DFT results

## amorphous In-Ga-Zn-O (In:Ga:Zn = 2:1:2), O atom (bonded to 1 In and 3 Zn; 2.66 Å from the defect) at an O vacancy (charge +2; the missing O was bonded to 2 In and 1 Zn; nearest metals In at 1.7 Å, In at 2.4 Å, Zn at 2.8 Å, Ga at 3.1 Å and Zn at 3.5 Å)
r2SCAN results
remark: such values missed their lab check; a learned potential made the glass
¹⁷O C_Q: -2.40 MHz
quadrupolar asymmetry parameter ηQ: 0.71

## Ga-Zn-O in the amorphous phase (Ga:Zn at. ratio 5:1), O atom (bonded to 3 Ga; 2.81 Å from the defect) at an O vacancy with one H 3.9 Å away (charge +1; as H on metal; the missing O was bonded to 3 Ga; the metals nearest to the vacant site are Ga at 1.8 Å, Ga at 2.1 Å, Ga at 2.4 Å, Ga at 2.9 Å and Ga at 3.2 Å)
HSE06 on r2SCAN geometries results
remark: such values missed their lab check; a learned potential made the glass
¹⁷O C_Q: 6.29 MHz

## In-Ga-O in the amorphous phase (In:Ga at. ratio 1:5), O atom (bonded to 3 Ga at 1.86 to 1.97 Å), quenched sample no. 8, free of defects
LAK on r2SCAN geometries results
remark: such values missed their lab check; a learned potential made the glass
¹⁷O C_Q: 5.23 MHz

## amorphous In-Ga-Zn-O (In:Ga:Zn = 5:1:3), O atom (bonded to 3 In and 1 Zn; to 4 In without the defect; 2.41 Å from the defect) at an O vacancy (charge +2; the missing O was bonded to 3 In and 1 Zn; nearest metals Zn at 2.2 Å, In at 2.4 Å, In at 2.5 Å, In at 2.6 Å and In at 3.0 Å)
LAK on r2SCAN geometries results
remark: such values missed their lab check; a learned potential made the glass
¹⁷O C_Q: -1.62 MHz

## amorphous InGaZnO4 (cooled at 3 K/ps), O atom (bonded to 2 Ga and 1 Zn; 3.47 Å from the defect) at an O vacancy holding two H (charge +2; as one H on metal and a hydroxyl; the missing O was bonded to 2 In and 2 Zn; nearest metals In at 2.1 Å, In at 2.1 Å, Zn at 2.2 Å, Zn at 2.5 Å and Ga at 3.4 Å)
r2SCAN results
remark: such values missed their lab check; a learned potential made the glass
¹⁷O C_Q: 4.82 MHz
quadrupolar asymmetry parameter ηQ: 0.22

## amorphous In-Ga-Zn oxide (In:Ga:Zn = 3:1:2), O atom (bonded to 1 In, 1 Ga and 1 Zn; 3.44 Å from the defect) at an O vacancy with one H 4.0 Å away (charge -1; as H on metal; the missing O was bonded to 2 In and 2 Zn; the metals nearest to the vacant site are In at 1.3 Å, In at 1.7 Å, In at 2.8 Å, Zn at 3.8 Å and Ga at 3.8 Å)
LAK on r2SCAN geometries results
remark: such values missed their lab check; a learned potential made the glass; metals trap two of the electrons, and in HSE06 such forms are almost never as stable as charge +1
¹⁷O C_Q: 5.53 MHz

## In-Zn-O in the amorphous phase (In:Zn at. ratio 2:1), O atom (bonded to 3 In and 1 Zn; to 2 In and 1 Zn without the defect; 2.72 Å from the defect) at interstitial H (charge -1; as H on metal; nearest metals Zn at 1.6 Å, Zn at 1.7 Å, In at 2.9 Å, In at 3.3 Å and Zn at 3.6 Å)
HSE06 on r2SCAN geometries results
remark: such values missed their lab check; a learned potential made the glass; usually not the lowest form at this charge; includes a lasting rearrangement of the glass
¹⁷O C_Q: -3.48 MHz

## amorphous In2O3, O atom (bonded to 4 In; 3.40 Å from the defect) at an O vacancy holding one H (charge +1; as H on metal; the missing O was bonded to 4 In; nearest metals In at 2.3 Å, In at 2.4 Å, In at 2.5 Å, In at 2.5 Å and In at 3.0 Å)
HSE06 on r2SCAN geometries results
remark: such values missed their lab check; a learned potential made the glass
¹⁷O C_Q: -1.20 MHz

## In-Zn-O in the amorphous phase (In:Zn at. ratio 1:2), O atom (bonded to 1 In and 3 Zn; 3.52 Å from the defect) at an O vacancy (charge 0; the missing O was bonded to 2 In and 2 Zn; nearest metals Zn at 1.5 Å, Zn at 1.6 Å, In at 2.3 Å, In at 2.6 Å and Zn at 2.9 Å)
r2SCAN results
remark: such values missed their lab check; a learned potential made the glass
¹⁷O C_Q: 3.60 MHz
quadrupolar asymmetry parameter ηQ: 0.50

## amorphous In-Ga-Zn-O (In:Ga:Zn = 1:2:1), O atom (bonded to 1 In, 1 Ga and 1 Zn; 3.13 Å from the defect) at an O vacancy holding two H (charge +2; as one H on metal and a hydroxyl; the missing O was bonded to 2 In, 1 Ga and 1 Zn; nearest metals Zn at 2.0 Å, In at 2.2 Å, In at 2.3 Å, Ga at 2.5 Å and In at 3.4 Å)
r2SCAN results
remark: such values missed their lab check; a learned potential made the glass
¹⁷O C_Q: 2.78 MHz
quadrupolar asymmetry parameter ηQ: 0.07

## In-Zn-O in the amorphous phase (In:Zn at. ratio 1:1), O atom (bonded to 1 In and 3 Zn; 3.73 Å from the defect) at interstitial H (charge +1; as a hydroxyl; nearest metals Zn at 2.3 Å, Zn at 2.3 Å, Zn at 2.6 Å, Zn at 2.9 Å and In at 3.0 Å)
HSE06 on r2SCAN geometries results
remark: such values missed their lab check; a learned potential made the glass
¹⁷O C_Q: 2.29 MHz

## Ga-Zn-O in the amorphous phase (Ga:Zn at. ratio 1:1), O atom (bonded to 3 Ga; 3.25 Å from the defect) at interstitial H (charge -1; as a hydroxyl; nearest metals Zn at 2.4 Å, Zn at 2.5 Å, Ga at 2.6 Å, Ga at 2.8 Å and Zn at 3.0 Å)
r2SCAN results
remark: such values missed their lab check; a learned potential made the glass; metals trap two of the electrons; includes a lasting rearrangement of the glass
¹⁷O C_Q: 6.18 MHz
quadrupolar asymmetry parameter ηQ: 0.14

## amorphous In-Ga-Zn-O (In:Ga:Zn = 2:3:1), O atom (bonded to 1 In, 1 Ga and 1 Zn at 1.84 to 2.19 Å), quenched sample no. 8, free of defects
LAK on r2SCAN geometries results
remark: such values missed their lab check; a learned potential made the glass
¹⁷O C_Q: 3.73 MHz

## In-Ga-O in the amorphous phase (In:Ga at. ratio 3:1), O atom (bonded to 3 In and 1 Ga at 1.93 to 2.29 Å), quenched sample no. 5, free of defects
r2SCAN with semicore states results
remark: such values missed their lab check; a learned potential made the glass
¹⁷O C_Q: 1.75 MHz

## amorphous In-Ga-Zn-O (In:Ga:Zn = 1:1:4), O atom (bonded to 1 In, 1 Ga and 1 Zn; 3.29 Å from the defect) at an O vacancy (charge 0; the missing O was bonded to 3 Zn; nearest metals Zn at 1.6 Å, Zn at 1.7 Å, Zn at 2.1 Å, Zn at 3.0 Å and Zn at 3.0 Å)
r2SCAN results
remark: such values missed their lab check; a learned potential made the glass
¹⁷O C_Q: 4.64 MHz
quadrupolar asymmetry parameter ηQ: 0.63

## In-Ga-O in the amorphous phase (In:Ga at. ratio 1:2), O atom (neighbours Ga at 1.86 Å (which has 4 O), Ga at 1.89 Å (5 O), In at 2.13 Å (4 O); 3.47 Å from the defect) at interstitial H (charge -1; as H on metal; nearest metals Ga at 1.6 Å, In at 1.9 Å, Ga at 2.9 Å, Ga at 3.3 Å and In at 3.6 Å)
LAK on r2SCAN geometries results
remark: such values missed their lab check; a learned potential made the glass; usually not the lowest form at this charge
¹⁷O C_Q: 5.93 MHz
quadrupolar asymmetry parameter ηQ: 0.12

## amorphous In-Ga-Zn-O (In:Ga:Zn = 2:1:1), O atom (bonded to 4 In; 3.45 Å from the defect) at an O vacancy (charge 0; the missing O was bonded to 1 In, 2 Ga and 1 Zn; nearest metals Ga at 1.6 Å, Ga at 1.6 Å, In at 2.2 Å, Zn at 2.4 Å and In at 3.7 Å)
r2SCAN results
remark: such values missed their lab check; a learned potential made the glass; the sign means little, as η is near 1
¹⁷O C_Q: -2.91 MHz
quadrupolar asymmetry parameter ηQ: 1

## amorphous Ga2O3, O atom (bonded to 3 Ga; 2.60 Å from the defect) at interstitial H (charge -1; as H on metal; nearest metals Ga at 1.6 Å, Ga at 2.8 Å, Ga at 2.9 Å, Ga at 3.0 Å and Ga at 3.2 Å)
r2SCAN results
remark: such values missed their lab check; a learned potential made the glass; usually not the lowest form at this charge
¹⁷O C_Q: 5.58 MHz
quadrupolar asymmetry parameter ηQ: 0.67

## amorphous In-Ga-Zn-O (In:Ga:Zn = 2:1:3), O atom (bonded to 3 In and 1 Zn; 3.15 Å from the defect) at an O vacancy (charge 0; the missing O was bonded to 2 In and 1 Zn; nearest metals In at 2.0 Å, Zn at 2.3 Å, In at 2.6 Å, Zn at 2.6 Å and In at 3.0 Å)
HSE06 on r2SCAN geometries results
remark: such values missed their lab check; a learned potential made the glass; it may ionize in a larger cell
¹⁷O C_Q: 3.06 MHz

## Ga-Zn-O in the amorphous phase (Ga:Zn at. ratio 2:1), O atom (bonded to 2 Ga and 1 Zn; 3.09 Å from the defect) at an O vacancy holding one H (charge +1; as H on metal; the missing O was bonded to 2 Ga and 1 Zn; nearest metals Ga at 1.7 Å, Zn at 2.0 Å, Ga at 2.5 Å, Zn at 2.9 Å and Ga at 3.1 Å)
LAK on r2SCAN geometries results
remark: such values missed their lab check; a learned potential made the glass; includes a lasting rearrangement of the glass
¹⁷O C_Q: 4.98 MHz

## Ga-Zn-O in the amorphous phase (Ga:Zn at. ratio 1:5), O atom (bonded to 4 Zn; 2.98 Å from the defect) at interstitial H (charge -1; as H on metal; nearest metals Zn at 1.6 Å, Zn at 1.7 Å, Zn at 3.1 Å, Zn at 3.5 Å and Ga at 3.5 Å)
r2SCAN results
remark: such values missed their lab check; a learned potential made the glass; usually not the lowest form at this charge; includes a lasting rearrangement of the glass
¹⁷O C_Q: -2.10 MHz
quadrupolar asymmetry parameter ηQ: 0.19

## amorphous In-Ga-Zn-O (In:Ga:Zn = 5:1:6), O atom (bonded to 2 In and 2 Zn; 2.67 Å from the defect) at interstitial H (charge -1; as H on metal; nearest metals Zn at 1.6 Å, In at 2.0 Å, Zn at 2.4 Å, Zn at 2.6 Å and Zn at 3.2 Å)
r2SCAN results
remark: such values missed their lab check; a learned potential made the glass; usually not the lowest form at this charge; includes a lasting rearrangement of the glass
¹⁷O C_Q: 1.74 MHz
quadrupolar asymmetry parameter ηQ: 0.54

## Ga-Zn-O in the amorphous phase (Ga:Zn at. ratio 1:2), O atom (bonded to 1 Ga and 3 Zn; 2.95 Å from the defect) at an O vacancy holding two H (charge +2; as one H on metal and a hydroxyl; the missing O was bonded to 1 Ga and 3 Zn; nearest metals Ga at 1.7 Å, Zn at 2.3 Å, Zn at 2.8 Å, Zn at 3.0 Å and Zn at 3.4 Å)
HSE06 on r2SCAN geometries results
remark: such values missed their lab check; a learned potential made the glass
¹⁷O C_Q: -3.99 MHz

## amorphous In-Ga-Zn-O (In:Ga:Zn = 4:1:1), O atom (bonded to 4 In; 3.35 Å from the defect) at an O vacancy holding one H (charge +1; as H on metal; the missing O was bonded to 3 In; nearest metals In at 2.1 Å, In at 2.2 Å, In at 2.2 Å, In at 3.0 Å and In at 3.5 Å)
HSE06 on r2SCAN geometries results
remark: such values missed their lab check; a learned potential made the glass
¹⁷O C_Q: -3.42 MHz

## amorphous In-Ga-Zn-O (In:Ga:Zn = 3:2:1), O atom (bonded to 1 In and 2 Ga at 1.81 to 2.27 Å), quenched sample no. 6, free of defects
r2SCAN with semicore states results
remark: such values missed their lab check; a learned potential made the glass
¹⁷O C_Q: 4.67 MHz

## In-Ga-O in the amorphous phase (In:Ga at. ratio 1:1), O atom (bonded to 1 In and 2 Ga; 3.62 Å from the defect) at an O vacancy with one H 3.3 Å away (charge -1; as H on metal; the missing O was bonded to 1 In and 2 Ga; the metals nearest to the vacant site are In at 1.5 Å, Ga at 1.7 Å, Ga at 2.7 Å, Ga at 3.5 Å and In at 3.7 Å)
HSE06 on r2SCAN geometries results
remark: such values missed their lab check; a learned potential made the glass; metals trap two of the electrons, and in HSE06 such forms are almost never as stable as charge +1
¹⁷O C_Q: 5.75 MHz

## In-Ga-O in the amorphous phase (In:Ga at. ratio 2:1), O atom (bonded to 4 In; 3.82 Å from the defect) at an O vacancy holding one H (charge -1; as H on metal; the missing O was bonded to 2 In and 1 Ga; nearest metals Ga at 1.5 Å, In at 2.0 Å, In at 2.6 Å, In at 3.2 Å and Ga at 3.2 Å)
HSE06 on r2SCAN geometries results
remark: such values missed their lab check; a learned potential made the glass; it may ionize in a larger cell; metals trap two of the electrons, and in HSE06 such forms are almost never as stable as charge +1
¹⁷O C_Q: -2.94 MHz

## amorphous In-Ga-Zn-O (In:Ga:Zn = 3:1:1), O atom (bonded to 2 In and 1 Ga at 1.86 to 2.24 Å), quenched sample no. 6, free of defects
r2SCAN with semicore states results
remark: such values missed their lab check; a learned potential made the glass
¹⁷O C_Q: 2.57 MHz

## amorphous In-Ga-Zn oxide (In:Ga:Zn = 1:4:1), O atom (neighbours Ga at 1.85 Å (which has 4 O), Ga at 1.92 Å (5 O), Ga at 2.09 Å (5 O); 3.06 Å from the defect) at an O vacancy holding one H (charge +1; as H on metal; the missing O was bonded to 1 In, 1 Ga and 1 Zn; nearest metals Ga at 1.9 Å, In at 2.2 Å, Zn at 2.2 Å, Ga at 3.4 Å and Ga at 3.6 Å)
HSE06 on r2SCAN geometries results
remark: such values missed their lab check; a learned potential made the glass
¹⁷O C_Q: 4.98 MHz
quadrupolar asymmetry parameter ηQ: 0.32

## amorphous In-Ga-Zn-O (In:Ga:Zn = 10:1:1), O atom (bonded to 3 In and 1 Ga; 3.28 Å from the defect) at an O vacancy (charge +2; the missing O was bonded to 4 In; nearest metals In at 2.3 Å, In at 2.5 Å, In at 2.5 Å, In at 3.1 Å and In at 3.6 Å)
r2SCAN results
remark: such values missed their lab check; a learned potential made the glass
¹⁷O C_Q: 3.40 MHz
quadrupolar asymmetry parameter ηQ: 0.77

## amorphous In-Ga-Zn-O (In:Ga:Zn = 1:3:6), O atom (bonded to 3 In and 1 Zn at 2.03 to 2.34 Å), quenched sample no. 7, free of defects
r2SCAN with semicore states results
remark: such values missed their lab check; a learned potential made the glass
¹⁷O C_Q: 4.37 MHz

## amorphous In-Ga-Zn-O (In:Ga:Zn = 1:1:2), O atom (bonded to 2 Ga and 1 Zn; 3.55 Å from the defect) at an O vacancy holding two H (charge +2; as one H on metal and a hydroxyl; the missing O was bonded to 2 In and 2 Zn; nearest metals Zn at 1.9 Å, In at 2.2 Å, In at 2.5 Å, Zn at 2.6 Å and Ga at 3.3 Å)
LAK on r2SCAN geometries results
remark: such values missed their lab check; a learned potential made the glass
¹⁷O C_Q: 4.46 MHz